Crystal, System, Functional, Remark, Result
a-InGaZnO4 obtained at a quenching rate of 270 K ps⁻¹, "Ga atom (bonded to 4 O at 1.81 to 1.86 Å), melt-quench model no. 6, without defects", r2SCAN with semicore states, such values missed their lab check; a learned potential made the glass, quadrupole coupling C_Q of ⁷¹Ga 16.6 MHz
amorphous Ga2O3, "Ga atom (bonded to 4 O at 1.77 to 2.00 Å), defect-free, quenched sample 4", LAK on r2SCAN geometries, such values missed their lab check; a learned potential made the glass, quadrupole coupling C_Q of ⁷¹Ga -33.1 MHz
amorphous phase of In-Ga-Zn-O with 1:1:4 cation stoichiometry, "Ga atom (bonded to 4 O at 1.79 to 1.91 Å), melt-quench model no. 4, without defects", r2SCAN with semicore states, such values missed their lab check; a learned potential made the glass, quadrupole coupling C_Q of ⁷¹Ga 20.3 MHz
amorphous phase of In-Ga-Zn-O with 1:2:1 cation stoichiometry, "Ga atom (bonded to 4 O at 1.82 to 1.87 Å), melt-quench model no. 1, without defects", HSE06 on r2SCAN geometries, "such values missed their lab check; a learned potential made the glass; the sign means little, as η is near 1", quadrupole coupling C_Q of ⁷¹Ga -14.2 MHz
amorphous phase of In-Ga-Zn-O with 1:3:2 cation stoichiometry, "Ga atom (bonded to 4 O; to 5 O without the defect; 2.03 Å from the defect) at an O vacancy (charge +2; the missing O was bonded to 1 In, 1 Ga and 1 Zn; nearest metals Zn at 1.7 Å, Ga at 2.0 Å, In at 2.3 Å, Ga at 2.6 Å and Ga at 2.8 Å)", HSE06 on r2SCAN geometries, such values missed their lab check; a learned potential made the glass, quadrupole coupling C_Q of ⁷¹Ga 21.8 MHz
amorphous phase of In-Ga-Zn-O with 1:3:6 cation stoichiometry, "Ga atom (bonded to 4 O at 1.79 to 1.89 Å), melt-quench model no. 2, without defects", r2SCAN with semicore states, such values missed their lab check; a learned potential made the glass, quadrupole coupling C_Q of ⁷¹Ga 22.4 MHz
amorphous phase of In-Ga-Zn-O with 2:2:1 cation stoichiometry, "Ga atom (bonded to 5 O; 3.58 Å from the defect) at interstitial H (charge -1; as a hydroxyl; nearest metals Ga at 2.4 Å, In at 2.6 Å, In at 2.7 Å, In at 3.2 Å and In at 3.2 Å)", LAK on r2SCAN geometries, "such values missed their lab check; a learned potential made the glass; metals trap two of the electrons, and in HSE06 such forms are almost never as stable as charge +1; includes a lasting rearrangement of the glass", quadrupole coupling C_Q of ⁷¹Ga 8.3 MHz
a-InGaO (In:Ga = 1:1), "Ga atom (bonded to 4 O; 3.69 Å from the defect) at an O vacancy (charge +2; the missing O was bonded to 4 In; nearest metals In at 2.1 Å, In at 2.2 Å, In at 2.5 Å, In at 2.7 Å and Ga at 3.7 Å)", LAK on r2SCAN geometries, such values missed their lab check; a learned potential made the glass, quadrupole coupling C_Q of ⁷¹Ga 13.3 MHz
a-InGaO (In:Ga = 1:5), "Ga atom (bonded to 4 O; 3.81 Å from the defect) at an O vacancy (charge 0; the missing O was bonded to 3 Ga; nearest metals Ga at 1.5 Å, Ga at 1.6 Å, Ga at 2.3 Å, In at 3.1 Å and Ga at 3.4 Å)", LAK on r2SCAN geometries, such values missed their lab check; a learned potential made the glass, quadrupole coupling C_Q of ⁷¹Ga -21.7 MHz
amorphous Ga-Zn oxide (Ga:Zn = 2:1), "Ga atom (neighbours O at 1.91, 1.92, 2.11 and 2.17 Å; H at 1.54 Å; nearest metal Ga at 2.83 Å; 1.54 Å from the defect) at an O vacancy holding one H (charge -1; as H on metal; the missing O was bonded to 3 Ga; nearest metals Ga at 1.4 Å, Ga at 1.6 Å, Ga at 2.2 Å, Ga at 3.4 Å and Zn at 3.4 Å)", r2SCAN meta-GGA, "such values missed their lab check; a learned potential made the glass; metals trap two of the electrons, and in HSE06 such forms are almost never as stable as charge +1; the sign means little, as η is near 1", quadrupole coupling C_Q of ⁷¹Ga 39.8 MHz; field-gradient asymmetry η 0.98